Computed values

When the (010) surface of orthorhombic SrSiO3 (space group Pna21) (t_film = 5.6 Å) is calculated with DFT-PBEsol, the E_surf is 0.59 J m⁻².
We ran HSEsol on the (110) surface of orthorhombic Ni5Ge (space group Cmme) (t_film = 8.1 Å) (remark: doubtful: it includes the strain energy of another functional's geometry) and found that its E_surf is 1.67 J m⁻².
We ran DFT (r2SCAN) on the (001) surface of monoclinic FeAsTe (space group P21/c) (t_film = 11.2 Å) and found that its E_surf is 1.03 J m⁻².
When the (100) surface of tetragonal Bi2AuSr (space group P4/nmm) (t_film = 9.5 Å) is calculated with MACE-MPA-0 (machine-learned potential), the E_surf is 0.37 J m⁻².
When the (010) surface of monoclinic GaInP2 (space group Cm) (t_film = 6.0 Å) is calculated with DFT-PBEsol, the E_surf is 0.80 J m⁻².
We ran r²SCAN+D3(BJ) on the (11-20) surface of Zr2TiN (space group P63/mmc) (7.9 Å film) and found that its E_surf is 2.34 J m⁻².
When the (10-10) surface of rhombohedral Al2W3Ti3 (space group R32) (t_film = 4.1 Å) is calculated with HSEsol (remark: doubtful: it includes the strain energy of another functional's geometry), the E_surf is 2.44 J m⁻².
We ran MACE-MPA-0 (machine-learned potential) on the (010) surface of orthorhombic Al5Zn2Sr (space group Immm) (t_film = 7.3 Å) and found that its E_surf is 0.83 J m⁻².
When the (11-20) surface of trigonal NiCo2Hf3Si3 (space group P3m1) (t_film = 5.9 Å) is calculated with DFT (r2SCAN), the E_surf is 1.98 J m⁻².
We ran DFT (r2SCAN) on the (10-10) surface of hexagonal AlAu2Zr (space group P63/mmc) (t_film = 3.8 Å) and found that its E_surf is 1.80 J m⁻².
We ran hybrid DFT (HSE06) on the (11-20) surface of trigonal Ga2V3TaC2 (space group P3m1) (t_film = 5.9 Å) (remark: doubtful: it includes the strain energy of another functional's geometry) and found that its E_surf is 2.76 J m⁻².
We ran DFT (LDA) on the (100) surface of monoclinic In2Hf5 (space group C2/m) (t_film = 18.9 Å) (remark: doubtful: it includes the strain energy of another functional's geometry) and found that its E_surf is 2.01 J m⁻².
When the (10-11) surface of hexagonal Co6TaSi6 (space group P6/mmm) (t_film = 10.9 Å) is calculated with PET-OMat-S (machine-learned potential), the E_surf is 1.99 J m⁻².
When the (010) surface of monoclinic CdCu2GeSTe3 (space group Cm) (t_film = 8.4 Å) is calculated with DFT-PBEsol, the E_surf is 0.45 J m⁻².
We ran OFR2 on the (100) surface of monoclinic In3Ag8 (space group C2/m) (t_film = 13.5 Å) (remark: doubtful: it includes the strain energy of another functional's geometry) and found that its E_surf is 1.01 J m⁻².
When the (010) surface of orthorhombic CoAuK2O4 (space group Amm2) (t_film = 11.1 Å) is calculated with DFT (r2SCAN), the E_surf is 0.26 J m⁻².
When the (110) surface of Y2CuGa (space group Fm-3m) (12.3 Å film) is calculated with mBEEF (remark: doubtful: it includes the strain energy of another functional's geometry), the E_surf is 1.09 J m⁻².
We ran DFT-PBEsol on the (100) surface of monoclinic Al5Cu4Co (space group C2/m) (t_film = 5.0 Å) and found that its E_surf is 1.82 J m⁻².
When the (010) surface of orthorhombic Mo4TaTi (space group Cmmm) (t_film = 9.5 Å) is calculated with DFT (r2SCAN), the E_surf is 4.12 J m⁻².
When the (11-20) surface of La2Pt3PdSn2 (space group P3m1) (4.6 Å film) is calculated with DFT-PBEsol, the E_surf is 1.08 J m⁻².
We ran r²SCAN+SOC on the (100) surface of tetragonal HgNaRb2F6 (space group I4/m) (t_film = 12.3 Å) (remark: doubtful: it includes the strain energy of another functional's geometry) and found that its E_surf is 0.39 J m⁻².
When the (110) surface of TiTaIr2 (space group P4/mmm) (10.2 Å film) is calculated with DFT (LDA) (remark: doubtful: it includes the strain energy of another functional's geometry), the E_surf is 2.90 J m⁻².
We ran DFT-PBEsol on the (010) surface of V4W5 (space group C2/m) (4.3 Å film) and found that its E_surf is 3.29 J m⁻².
When the (101) surface of tetragonal CuFe4Hf5 (space group P4/mmm) (t_film = 9.1 Å) is calculated with PET-OMat-S (machine-learned potential), the E_surf is 2.34 J m⁻².